formula & space group & functional & V/N [A^3/atom] \\
\hline
C16H19NO4 & P2_1 & r²SCAN+rVV10 & 8.9 \\
NiRh2Pt6 & C2/m & r2SCAN meta-GGA & 14.7 \\